First-principles data

[r2SCAN+rVV10] amorphous SiO2 with 4.1 OH/nm², reaction O-H* + MoO2Cl2 → O-MoO2Cl* + HCl at a full inhibitor layer of (dimethylamino)dimethyl(octyl)silane (bound by SiMe2(nOct)(NMe2) + H* → SiC10H23* + C2H7N; 2.8 per nm²), lateral cell area: 1.45 nm² (remark: not checked against measurements; an unconfirmed saddle; one patch of a glass that a learned potential made; the slab has a lower form): saddle-point energy relative to the isolated reactants = 1.37 eV, reaction barrier from the adsorbed state = 2.04 eV
[optB88-vdW//r2SCAN+rVV10] clean TiN (100) facet, reaction [C2H6N]* + RuCpEt(CO)2 → [C2H6N]Ru(C5H5)Et(CO)* + CO (RuCpEt(CO)2 = dicarbonyl(cyclopentadienyl)(ethyl)ruthenium) at a full inhibitor layer of bis(dimethylamino)dimethylsilane (bound by SiMe2(NMe2)2 → SiC4H12N* + C2H6N*; 1.1 per nm²), lateral cell area: 1.78 nm² (remark: not checked against measurements; an unconfirmed saddle; its electronic state is in doubt): saddle-point energy relative to the isolated reactants = 1.50 eV, reaction barrier from the adsorbed state = 2.45 eV
[rev-vdW-DF2//r2SCAN+rVV10] bare W(110), reaction Mo(NtBu)2(NMe2)2 → Mo(NtBu)(NMe2)2* + NtBu* (Mo(NtBu)2(NMe2)2 = bis(tert-butylimido)bis(dimethylamido)molybdenum) at a full inhibitor layer of butanethiol (bound by BuSH → C4H9S* + ½ H2; 6.1 per nm²), 1.48 nm² cell (remark: not checked against measurements; a surface atom is drawn up, over an unknown barrier; the top may be a constrained point on the way into the layer): saddle-point energy relative to the isolated reactants = 9.11 eV, transition-state destabilization by the inhibitor (positive if raised), inhibited minus uninhibited surface at their respective best sites = 13.56 eV
[rev-vdW-DF2//r2SCAN+rVV10] monoclinic HfO2(-111) hydroxylated to 2.3 OH/nm² at terminal sites and 2.3 OH/nm² at bridging sites, reaction [C6H6N]* + HfCl4 → Cl* + [C6H6N]HfCl3 at a full inhibitor layer of aniline (bound by aniline + OH* → C6H6N* + H2O; 4.6 per nm²), less one molecule per cell,, lateral cell area: 1.31 nm² (remark: not checked against measurements; from a constrained structure, not a true saddle; the top may be a constrained point on the way into the layer): saddle-point energy relative to the isolated reactants = 0.07 eV, reaction barrier from the adsorbed state = 0.61 eV